When Ti2TaSe4Te2 (P3m1, no. 156) (-1% isotropic strain within the (0001) plane) is calculated with r²SCAN+D3(BJ) (remark: doubtful: the average over energy may be far from the value at the Fermi level itself, and can even change the other way), the N(E) within ~0.2 eV of E_F is 0.684 states/eV per atom. When Al4Fe5Mn (P4/mmm, no. 123) is calculated with r²SCAN, the N(E) within ~0.2 eV of E_F is 0.736 states/eV per atom, the spin polarisation in the vicinity of the Fermi level is -8.34 % and the max. atomic spin moment m_s is 2.545 Bohr magnetons. When CdRh7 (Fm-3m, no. 225) (lattice parameters set to Rh7In values) is calculated with LDA, the N(E) within ~0.2 eV of E_F is 1.268 states/eV per atom. We ran AM05 on Pt4MgCa2Ge3 (P-4m2, no. 115) (-3% biaxial strain in (110), no Poisson relaxation) and found that its N(E) within ~0.2 eV of E_F is 0.520 states/eV per atom.